crystal & symmetry & functional & remark & result \\
\hline
V$_{2}$RuSi & Ama2, no. 40 & r2SCAN & metallic, and in good metals electrons carry most of the heat & bulk modulus divided by modulus of rigidity 1.81; longitudinal acoustic velocity 7.53 km/s; transverse sound velocity 4.25 km/s; mean sound speed 4.73 km/s; Debye temperature (Θ$_{D}$) 603 K; minimum lattice thermal conductivity κ$_{min}$ 1.6 W/m-K \\
WPd$_{2}$Cu & P4/mmm, no. 123 & r2SCAN & - & L* (CIELAB colour) 82; color coordinate a* -1; yellowness (b*) 2; C* 3 \\
junitoite (CaZn$_{2}$Si$_{2}$O$_{7}$·H$_{2}$O) & - & r2SCAN & - & hole effective mass along the c axis 3.9 m_0; hole effective mass along the b axis 4.4 m_0; hole effective mass along a 7.4 m_0 \\
Bi$_{2}$MgO$_{5}$ & P2$_{1}$/c, no. 14 & r2SCAN & - & magnesium electric field gradient (V$_{zz}$) -1.86 ×10²¹ V/m²; asymmetry parameter η of the Mg EFG tensor 0.76; magnitude of C$_{Q}$(Mg) 8.93 MHz; highest NQR transition frequency for Mg 2.46 MHz \\
MgAg & Pnma, no. 62 & r2SCAN & - & occupation n_4d per Ag atom 9.9; Ag 4d-band center vs. E$_{F}$ (occupied states) -5.32 eV \\
RhIr$_{2}$Ga$_{4}$ & I4/mmm, no. 139 & r2SCAN & - & reflectivity at 450 nm 55 %; reflectivity at 550 nm 53 %; reflectivity at 633 nm 50 %; reflectivity at 650 nm 49 % \\
ScIrPdSn & F$\bar{4}$3m, no. 216 & r2SCAN & - & wavelength of the reflectance dip 680 nm; R$_{min}$ at the reflectivity dip 33 % \\
Zr$_{5}$Sn$_{3}$Si & P6$_{3}$/mcm, no. 193 & r2SCAN & - & enthalpy of formation -0.8 eV per atom \\
BaMg$_{2}$F$_{6}$ & P4/mmm, no. 123 & r2SCAN & - & ΔE(VB1–VB2) 0.00 eV \\
α-cesium antimony chloride & P$\bar{3}$m1, no. 164 & r2SCAN+rVV10 & - & hole effective mass in the ab plane 1.4 m_0; hole effective mass along the c axis 0.52 m_0 \\
TiCoPtGa & F$\bar{4}$3m, no. 216 & r2SCAN & - & reflectivity at 450 nm 50 %; reflectivity at 550 nm 54 %; reflectivity at 633 nm 50 %; reflectivity at 650 nm 49 % \\
Ag$_{3}$In$_{3}$SnS$_{8}$ & R$\bar{3}$m, no. 166 & r2SCAN & - & tin 5s band centre (filled states only, valence band top at zero) -8.07 eV; occupation n_5p per Sn atom 2.0; occupation n_3p per S atom 4.7; sulfur 3p band centre (filled states only, valence band top at zero) -2.86 eV \\
C$_{20}$H$_{17}$GeN & P$\bar{1}$, no. 2 & r2SCAN+rVV10 & - & electron eff. mass (3° off the (100) normal) 1.4 m_0; effective mass of electrons at an angle of 13° to the crystallographic c axis 3.3 m_0; conduction-band effective mass 14° off the ac-plane normal 7.0 m_0 \\
Co2S3 & P-31c & r2SCAN & - & net magnetic moment μ 0.0 μB/atom \\
Y$_{4}$Cu$_{2}$AgAl & R$\bar{3}$m, no. 166 & r2SCAN & - & average atomic basin volume of yttrium from Bader analysis 17.2 Å3; average atomic basin volume of copper from Bader analysis 25.5 Å3; average atomic basin volume of silver from Bader analysis 30.6 Å3; average atomic basin volume of aluminum from Bader analysis 29.2 Å3 \\
Y2Ag7 & Cmcm & r2SCAN & - & occupation n_4d per Y atom 2.1; Y 4d-band center vs. E$_{F}$ (occupied states) -2.23 eV; occupation n_4d per Ag atom 9.8; Ag 4d-band center vs. E$_{F}$ (occupied states) -5.05 eV \\